Calculated properties

- a-SiO2 with OH coverage of 4.1 nm⁻², N atom (in C5H15N2Si; bonded to 2 C and Si; accepting an H bond from O) of the adsorbed product of the step O-H* + SiMe2(NMe2)2 → O-SiMe(NMe2)2* + CH4, surface concentration Γ = 0.69 nm⁻²: r2SCAN on r2SCAN+rVV10 geometries (remark: one small patch, and a learned potential made the glass; the surface is metastable, as it has a lower form; the product may have lower forms) ground-state q_Bader(N) -1.50 e, Bader charge on N in the core-hole state, including the charge of the hole -1.31 e, ΔN_Bader of the adsorbate (core-hole state minus ground state, overestimates charge transfer) 0.12
- AlN(10-10) with one OH adsorbed at each top-layer Al site and one H at each top-layer N site, surface N atom (bonded to H and 3 Al; donating an H bond to O; 1.7 Å below the surface's top heavy atom; one of 6 alike): r2SCAN on r2SCAN+rVV10 geometries (remark: the surface is metastable, as it has a lower form) ground-state q_Bader(N) -2.07 e, Bader charge on N in the core-hole state, including the charge of the hole -1.61 e
- bare (-111) surface of monoclinic ZrO2, N atom (bonded to 2 C and Hf; one of 2 alike) of intact adsorbed Hf(NEtMe)4, surface concentration Γ = 0.75 nm⁻²: r2SCAN on r2SCAN+rVV10 geometries ground-state q_Bader(N) -1.27 e, Bader charge on N in the core-hole state, including the charge of the hole -1.20 e, ΔN_Bader of the adsorbate (core-hole state minus ground state, overestimates charge transfer) 0.18, CLS_max − CLS_min for N 1s over like atoms (initial state) 0.32 eV
- β-Si3N4(0001) surface with 6.0 NH2 and 6.0 NH groups per nm², surface N atom (bonded to 2 Si, and to Hf of the adsorbate; 1.5 Å below the adsorbate-free surface's top heavy atom) beside the adsorbed product of the step N-HfCl2(NH2)* + NH3 → N-HfCl(NH2)2* + HCl (earlier: HfCl4 binds at N-H and loses Cl as HCl, then NH3 replaces the grafted group's Cl with NH2, releasing HCl), surface concentration Γ = 0.67 nm⁻²: r2SCAN on r2SCAN+rVV10 geometries (remark: the product may have lower forms) ground-state q_Bader(N) -2.16 e, Bader charge on N in the core-hole state, including the charge of the hole -1.64 e
- bare (100) face of TiN, N atom (in C2H6N; bonded to 2 C, and to Ti of the surface) of the adsorbed product of the step HfCp(NMe2)3 → Hf(C5H5)(NMe2)2* + NMe2*, surface concentration Γ = 0.86 nm⁻²: r2SCAN on r2SCAN+rVV10 geometries (remark: the program warned about the relaxation's electronic state; the product may have lower forms) ground-state q_Bader(N) -1.24 e
- a-Al2O3 with OH coverage of 7.2 nm⁻², N atom (bonded to H and 2 C, and to Al of the surface) of intact adsorbed HNEtMe, surface concentration Γ = 0.90 nm⁻²: r2SCAN on r2SCAN+rVV10 geometries (remark: one small patch, and a learned potential made the glass; the surface is metastable, as it has a lower form) ground-state q_Bader(N) -1.27 e, Bader charge on N in the core-hole state, including the charge of the hole -1.22 e, ΔN_Bader of the adsorbate (core-hole state minus ground state, overestimates charge transfer) 0.11
- gaseous (diisopropylamino)silane (SiH3(NiPr2)), N atom (bonded to 2 C and Si), free gas-phase molecule: r2SCAN on r2SCAN+rVV10 geometries ground-state q_Bader(N) -1.56 e, Bader charge on N in the core-hole state, including the charge of the hole -1.34 e
- hexagonal titanium (Ti) in P6_3/mmc, nitrogen at an interstitial site, most favorable position, N 6-fold coordinated by Ti: r²SCAN N Bader charge -1.93 e, V_Bader(N) 11.1 Å3